Formula & Symmetry & Method & Result \\
\hline
Cs$_8$Au$_3$Br$_4$ & C2/m, #12 & r2SCAN+rVV10 shifted to the HSE06 gap & n(589 nm) at 26° from c 1.74; index of refraction at 18° to the a-axis for a wavelength of 589 nm 1.89 \\
C$_4$H$_2$N$_3$S$_2$ & P$\bar{1}$, #2 & r2SCAN+rVV10 shifted to the HSE06 gap & index of refraction at 589 nm 1.21 \\
MgP$_3$O$_9$ & Cc, #9 & r2SCAN shifted to the HSE06 gap & index of refraction at 589 nm 1.09 \\
CdRhTeO$_6$ & P$\bar{3}$1c, #163 & r2SCAN shifted to the HSE06 gap & index of refraction at 589 nm 1.68 \\